## monoclinic BaPb2Br5Cl [Cm, #8]
DD-r2SCANH results
calculated E_g^dir: 5.273 eV